compound & symmetry & functional & result \\
\hline
rhombohedral TiNb2Te4Se2 & R3m, No. 160 & HSE06 hybrid DFT & maximum absolute local magnetic moment on Nb (atomic-sphere integration) 0.67 μB \\
rhombohedral Ag6Zn & R-3m, No. 166 & r2SCAN meta-GGA & average interband ε₂ between 800 and 2500 nm 8.1 \\
Cu2SnS3 & Cc & r2SCAN meta-GGA & copper 3d density of states at the Fermi energy per eV per copper atom 0.008; tin 5s density of states at the Fermi energy per eV per tin atom 0.00; tin 5p density of states at the Fermi energy per eV per tin atom 0.001; sulfur 3p density of states at the Fermi energy per eV per sulfur atom 0.005 \\
tetragonal SrCuMg30O32 & P4/mmm, No. 123 & r²SCAN+U & minimum copper–oxygen bond distance d_min 1.91 Å; minimum magnesium–oxygen bond distance d_min 1.96 Å; minimum strontium–oxygen bond distance d_min 2.30 Å \\
orthorhombic ZrPdGa2 & Pnma, No. 62 & r2SCAN meta-GGA & V/N 16.7 Å^3/atom \\
WCo3 & I4/mmm & r2SCAN meta-GGA & logarithmic derivative of the magnetic moment with respect to volume 2.72; B 269 GPa \\
C17H14CuN5S & P-1 & r²SCAN+rVV10 & hydrogen 1s occupation number per atom 0.6; mean energy of the filled hydrogen 1s states measured from the valence band edge -7.40 eV; sulfur 3p occupation number per atom 4.4; mean energy of the filled sulfur 3p states measured from the valence band edge -3.82 eV \\
HfCu3Si2 & C2/m & r2SCAN meta-GGA & density of states at the Fermi level 0.24 per eV per atom \\